DFT results

amorphous InGaZnO4, O atom (bonded to 2 In and 2 Ga; to 1 In and 2 Ga without the defect; 3.77 Å from the defect) at interstitial H (charge -1; as H on metal; nearest metals Zn at 1.6 Å, Zn at 1.7 Å, In at 3.2 Å, In at 3.2 Å and Ga at 3.3 Å) by LAK on r2SCAN geometries (remark: such values missed their lab check; a learned potential made the glass; usually not the lowest form at this charge) -> ¹⁷O quadrupole coupling constant (C_Q) -2.34 MHz